Computed values

1. trigonal Ni6Co14Li [P-3m1]: r2SCAN shear modulus 89 GPa, Young's modulus 233 GPa
2. Sc3As2Se [Immm]: r2SCAN shear modulus 63 GPa, Young's modulus 152 GPa